Computed values

transition-state theory on optB88-vdW//r²SCAN+rVV10 (no better than guessing on published processes) run on bare Cu(111) vs. a-HfO2 (6.7 OH/nm²), initial uptake of (cyclopentadienyl)tris(dimethylamido)hafnium after the inhibitor pyrrole (100 Pa; a layer with a one-molecule gap in each cell wherever it stays), precursor partial pressure 10 Pa (remark: r2SCAN+rVV10 missed its lab check on sticking probabilities; first steps on ideal surfaces, not a film's selectivity; one patch of a glass that a learned potential made; this approach missed its lab check on selectivity; uptake on Cu(111) is rough; uptake on HfO2 is rough) finished: log10 uptake rate on Cu(111) minus log10 uptake rate on HfO2 at 150 °C = -0.1